Computed values

When the aqueous etch step in which HF breaks the Si-N bond of Si(NH2)2-NH in silicon nitride modeled as the ring cluster Si(NH2)2NH(SiH2NH)2 (3 further explicit waters, etchant at 1 mol/L, associative path) is calculated with PBE0-D3(BJ)/SMD//B3LYP-D4 (remark: this method missed its lab check), the ΔG(INT4) vs. separated reactants (adduct, 25 °C) is -9.1 kJ mol⁻¹ and the free energy of the product complex with respect to the isolated reactants at 25 °C is -76.8 kJ mol⁻¹.

When Si-terminated fluorite NiSi2(111) with one adsorbed Cl atom per cell (cut with its top layer 0.78 Å above the next (Ni) layer, 151 Å² surface cell) is calculated with LAK + Boltzmann transport (remark: the same calculation in r2SCAN missed its lab check on pure metals), the diffuse scattering fraction 1 - p (0 for specular scattering) is 0.551, the excess resistivity × film thickness per surface, thick-film limit is 17.26 μΩ cm nm, the diffuse surface scattering cross section per defect is 6.1 Å² and the rise in ρd above the clean-surface value, normalised to one defect per nm² is 1.92 μΩ cm nm.

When polar orthorhombic (Pca21) HfO2 with Ta on 12.5% of the cation sites and N on 6.25% of the anion sites (stress-free, one quasi-random Hf28Ta4O60N4 cell, single domain, axis 1 the long one and 3 along the polarization as counted from fluorite) is calculated with DFT-r2SCAN (remark: not checked against measurements), the elastic constant C11 is 387 GPa, the elastic constant C22 is 424 GPa, the elastic constant C33 is 425 GPa, the elastic constant C23 is 139 GPa, the elastic constant C13 is 111 GPa and the elastic constant C12 is 143 GPa.

We ran ωB97M-V/SMD//B3LYP-D4 with 12 explicit outer waters and a learned potential's vibrations on the aqueous conversion of [Ag(C3H4N2)(H2O)2]⁺ (trigonal planar, singlet, ligand bound by 1 ring N, protonated at ring N) to [Ag(C3H4N2)(H2O)2]⁺ (T-shaped, singlet, ligand bound by 1 ring N, protonated at ring N) (ligand, in any protonation state: pyrazole) (remark: not checked against measurements; unsure by about 10 kJ/mol) and found that its ΔG°(25 °C) is 17.0 kJ mol⁻¹.

When the reaction OH* + PhPO3H2 → C6H6O3P* + H2O (PhPO3H2 = phenylphosphonic acid) on amorphous Al2O3 surface with an OH density of 7.2 nm⁻² (1.11 nm² cell, gas at 10 Pa) is calculated with transition-state theory on ωB97M-V//r2SCAN+rVV10 (remark: r2SCAN+rVV10 missed its lab check on sticking probabilities; includes a surface proton's move; one patch of a glass that a learned potential made; the slab has a lower form; with estimated vibrations), the log10 of the net rate per site in s⁻¹ at 150 °C, ignoring competing reactions is 4.3, the log10 of the net rate per site in s⁻¹ at 250 °C, ignoring competing reactions is 4.3, the log10 of the net rate per site in s⁻¹ at 350 °C, ignoring competing reactions is 4.2 and the log10 of the net rate per site in s⁻¹ at 450 °C, ignoring competing reactions is 4.2.

When W self-diffusion along the Σ9 (114)[1-10] symmetric tilt grain boundary in bcc W is calculated with RPBE (remark: the same calculation in r2SCAN missed its lab check), the tungsten vacancy migration barrier in the [1-10] direction is 1.78 eV, the tungsten vacancy migration barrier in the [22-1] direction is 1.78 eV, the Em of the W self-interstitial along [1-10] is 0.62 eV and the Em of the W self-interstitial along [22-1] is 1.36 eV.

We ran r2SCAN+rVV10 on the reaction H* + H* → H2(g) (recombinative desorption) at two bonded surface atoms (Si-H and Si-H) on hydrogen-passivated silicon (110) surface (1.25 nm² cell) (remark: not checked against measurements) and found that its ΔE_rxn (separated products) is 2.28 eV, its E_rxn, adsorbed final state, no desorption is 2.23 eV and its desorption energy of the gaseous product is 0.05 eV.

When the reaction O-H* + Hf(NMe2)4 → O-Hf(NMe2)3* + HNMe2 (Hf(NMe2)4 = tetrakis(dimethylamido)hafnium) at a full inhibitor layer of ethanol (bound by EtOH + OH* → C2H5O* + H2O; 5.9 per nm²), less one molecule per cell, on amorphous HfO2 surface with an OH density of 6.7 nm⁻² (1.19 nm² cell) is calculated with r2SCAN+rVV10 (remark: an unconfirmed saddle; one patch of a glass that a learned potential made), the net Bader charge of the reacting O atom at the TS is -1.36 e, the net Bader charge of the reacting H atom at the TS is 0.40 e, the net Bader charge of the reacting Hf atom at the TS is 2.42 e and the net Bader charge of the reacting N atom at the TS is -1.15 e.

When the N + Se system (two neutral atoms in free space) (lowest electronic state found, head-on collision, by centre-of-mass energy) is calculated with scalar-relativistic ωB97M-V (remark: not checked against measurements), the minimum internuclear distance at a collision energy of 1000 eV is 0.3935 angstrom and the minimum internuclear distance at a collision energy of 3000 eV is 0.2475 angstrom.

We ran DFT-PBEsol on monoclinic (P21/c) ZrO2 with Al on 6.25% of the cation sites and Ta on 6.25% of the cation sites (clamped to the polar phase's (001) plane at -2% biaxial strain, in its own lowest orientation, one quasi-random Zr28Al2Ta2O64 cell) (remark: not checked against measurements) and found that its pseudocubic short-axis length is 4.912 angstrom, its median of the three pseudocubic lattice parameters is 5.152 angstrom and its long-axis lattice parameter of the pseudocubic cell is 5.343 angstrom.

When the transition state of the gas-phase protolysis Mo(CH2CHCH2)Cp(CO)2 + HCOOH → Mo(HCOO)Cp(CO)2 + CH3CHCH2 (singlet path) is calculated with ωB97X-D3(BJ), the r(Mo–C) for the bond being broken is 2.16 angstrom, the Mayer bond order (MBO) of the Mo–C bond being broken is 1.78, the r(H–O) for the bond being broken is 1.58 angstrom, the Mayer bond order (MBO) of the H–O bond being broken is 0.22, the length of the forming Mo–O bond is 3.45 angstrom and the Mayer bond order of the forming Mo-O bond is 0.07.

We ran DFT-HSE06 on Sc on Si's site in β-Si3N4 in P63/m (net spin 1 μB at charge 0 and 0 μB at charge -1) (remark: from an extrapolated curve; such values missed their lab check) and found that its reorganisation energy λ for q = 0, starting at the q = -1 equilibrium geometry is 0.65 eV and its Huang–Rhys factor S for relaxation in charge state 0 from the geometry of charge state -1 is 9.3.

We ran LAK on r2SCAN geometries on an O atom (bonded to 2 In and 1 Ga; 3.46 Å from the defect) at interstitial H (charge +1; as a hydroxyl; nearest metals In at 2.6 Å, In at 2.6 Å, In at 3.0 Å, Ga at 3.0 Å and Zn at 3.3 Å) in amorphous InGaZnO4 of low density (4.75 g/cm³) (remark: such values missed their lab check; a learned potential made the glass) and found that its C_Q(¹⁷O) is 5.34 MHz.

We ran rev-vdW-DF2 on the reaction CCF* → CF* + C* on Ir(111) (remark: not checked against measurements) and found that its reaction energy with each species adsorbed separately is -1.06 eV.

We ran ωB97M-V//PBE0-D3(BJ) on the gas-phase reaction WCl5 + H2 → WHCl4 + HCl (remark: not checked against measurements; spin-orbit coupling is treated only roughly) and found that its ΔH^‡ at 298 K for one step, referenced to isolated reactants is 109.5 kJ mol⁻¹, its one-step Gibbs free energy barrier at 298 K and 1 bar relative to the separated reactants is 143 kJ mol⁻¹, its one-step Gibbs free energy barrier at 500 K and 1 bar relative to the separated reactants is 167 kJ mol⁻¹ and its one-step Gibbs free energy barrier at 700 K and 1 bar relative to the separated reactants is 192 kJ mol⁻¹.

When In-site Fe (FeIn) in bixbyite In2O3 in No. 206 (on the In site with 6 O neighbours at a mean 2.18 Å, net spin 3 μB at charge +2 and 4 μB at charge +1, in a metastable form at charge +1) is calculated with HISS (remark: a lower electronic state was found; such values missed their lab check), the emission FWHM at 0 K for electron capture in charge state +2 is 0.50 eV.

We ran RPBE on rescaled rev-vdW-DF2 geometries on substitutional F on the Si site 3.1 Å below the Ni-terminated δ-Ni2Si(100) surface (axes b < a < c) (remark: the same calculation in rev-vdW-DF2 missed its lab check on pure metals) and found that its ΔE_seg (this site minus the equivalent site at 3.5 Å depth) is 0.14 eV.

When indium-doped wurtzite GaN (4.17% of cation sites) (stress-free, one quasi-random Ga46In2N48 cell) is calculated with r2SCAN+rVV10, the average Born effective charge of Ga perpendicular to the c axis is 2.64 e, the mean BEC of Ga along c is 2.77 e, the average Born effective charge of In perpendicular to the c axis is 2.74 e, the mean BEC of In along c is 2.90 e, the average Born effective charge of N perpendicular to the c axis is -2.64 e and the mean BEC of N along c is -2.78 e.

When the reaction Zn(hfac)* → Zn* + hfac* on Rh(111) (hfac: hexafluoroacetylacetonate) is calculated with RPBE//rev-vdW-DF2, the activation energy from the adsorbed reactant is 0.20 eV.

When HfO2 (Pbcn, SG 60) with iron at 6.25% of cation sites, charge neutrality being kept by oxygen vacancies at 1.56% of oxygen sites (stress-free, one quasi-random Hf30Fe2O63 cell) is calculated with DFT-r2SCAN (remark: not checked against measurements), the pseudocubic short-axis length is 4.897 angstrom, the median of the three pseudocubic lattice parameters is 5.212 angstrom and the long-axis lattice parameter of the pseudocubic cell is 5.721 angstrom.

We ran HSE06 on r2SCAN geometries on an O atom (bonded to 3 In and 1 Zn at 2.00 to 2.26 Å) in amorphous In-Ga-Zn-O (In:Ga:Zn = 4:2:3) (defect-free, quenched sample 4) (remark: such values missed their lab check; a learned potential made the glass) and found that its C_Q(¹⁷O) is -3.59 MHz.

We ran r2SCAN ΔSCF on r2SCAN+rVV10 geometries on an O atom (in OS; bonded to S, and to Al and Ru of the surface) of reacted SOCl2 (split into OS (on Al and Ru) and 2 × Cl (on Al and Ru)) on bare RuAl (110) substrate (coverage 1.00 per nm²) (remark: not checked against measurements; other products may be lower) and found that its ΔEB(O 1s) relative to S-bonded O in SOCl2 gas with the surface's pre-adsorption work function added is -4.22 eV, its ΔBE_initial(O 1s) vs. O bonded to S in SOCl2(g), with Φ of the adsorbate-free surface added is -0.48 eV and its screening term in ΔEB(O 1s) relative to S-bound O in SOCl2(g), with the adsorbate-free work function φ added to the Fermi-referenced EB is -3.74 eV.

We ran PBEsol ΔSCF on r2SCAN+rVV10 geometries on a surface O atom (bonded to H and Si, and to Ga of the adsorbate; donating an H bond to O; level with the adsorbate-free surface's top heavy atom) beside the adsorbed product of the step O-GaMe2* + O3 → O-GaMe(CH2-OOOH)* (earlier: GaMe3 binds at O-H and loses Me as CH4) on α-cristobalite SiO2(101) with 4.9 single silanols per nm² (coverage 0.61 per nm²) (remark: its lab check passed, but had no case like this; the product may have lower forms) and found that its O 1s BE (vs. E_vac of the adsorbate-free surface, one-point calibration to experiment) is 539.18 eV and its ΔEB(O 1s) relative to the substrate line is 1.24 eV.

When interstitial F at the Σ11 (113)[1-10] symmetric tilt grain boundary in L12 Al3Sc (one solute atom per 1.11 nm²) is calculated with DFT-r2SCAN (remark: not checked against measurements), the E_seg at the most stable site, relative to a bulk Al3Sc interstitial site (negative = bound) is -1.33 eV.

We ran transition-state theory on HSE06-D3(BJ)//r2SCAN+rVV10 on the reaction O-H* + butanal → O-(butanal·H)* on hydroxylated monoclinic ZrO2(-111), with 4.5 bridging OH per nm² (1.33 nm² cell, gas at 10 Pa) (remark: r2SCAN+rVV10 missed its lab check on sticking probabilities; includes a rearrangement of the surface) and found that its log10 of the first-order rate constant for reaction of the adsorbed species, in s⁻¹, at 250 °C is 7.1.

When In-site Ir (IrIn) in cubic InP in No. 216 (net spin 2 μB at charge 0 and 3 μB at charge -1) is calculated with DD-r2SCAN + one-dimensional multiphonon theory with HSE06 coupling (remark: the spin is unsure; such values missed their lab check badly, and real capture can be far faster), the direct MPE electron capture cross section at 300 K (initial charge 0) is 7.7e-18 cm².

We ran HSE06+rVV10 on r2SCAN+rVV10 geometries on one chromium atom on an unsupported 1T-PtS2 monolayer with two sulfur vacancies, one on each side, at the closest possible distance (where it lands, in a periodic sheet of 46 atoms) and found that its E_HOMO − E_vac (atom side) is -5.98 eV and its lowest unoccupied molecular orbital (LUMO) energy with respect to the vacuum on the atom's side of the sheet is -5.12 eV.

We ran r2SCAN + Boltzmann transport with a constant mean free path on SrIn4 in No. 139 (r2SCAN structure) (remark: this method missed its lab check; the bands' parts of the mean Hall coefficient nearly cancel, so unequal scattering could change even its sign; so anisotropic that a polycrystal's value can lie far from the mean) and found that its weak-field ordinary Hall coefficient at 295 K with the magnetic field along the a axis is 6.20 ×10⁻¹⁰ m³/C, its ordinary Hall coefficient R0 in the low-field limit (T = 295 K, H ∥ c, negative for electrons) is 14.0 ×10⁻¹⁰ m³/C and its direction-averaged initial slope dρ_H/dB of the ordinary Hall resistivity at 295 K (negative if electron-like) is 8.79 ×10⁻¹⁰ m³/C.

We ran DFT-r2SCAN on Mg-site Mo (MoMg) in sellaite (MgF2) and found that its nearest-neighbour distance dNN of Mo (neighbour: F), charge -2 is 2.09 angstrom and its Mo displacement from the ideal lattice site, charge state -2 is 0.79 angstrom.

We ran scalar-relativistic MP2 on the V + Tc system (two neutral atoms in free space) (lowest electronic state found, head-on collision, by centre-of-mass energy) (remark: not checked against measurements) and found that its minimum internuclear distance at a collision energy of 100 eV is 0.983 angstrom, its minimum internuclear distance at a collision energy of 300 eV is 0.793 angstrom, its minimum internuclear distance at a collision energy of 1000 eV is 0.588 angstrom and its minimum internuclear distance at a collision energy of 3000 eV is 0.4061 angstrom.

When octafluorocyclobutane adsorbed on 4H-SiC(0001), with one OH on each top Si atom (coverage 1.02 per nm², intact) is calculated with r2SCAN+rVV10 (remark: not checked against measurements; an idealized termination), the adsorption energy E_ads (negative = exothermic) is -0.39 eV.

We ran r2SCAN+rVV10//rev-vdW-DF2 on *C2H4 → *CH2CH + *H over Ru(10-15) (remark: the same calculation in rev-vdW-DF2 missed its lab check) and found that its activation energy from the adsorbed reactant is 0.53 eV and its transition-state energy referenced to the vapour-phase reactant is -1.49 eV.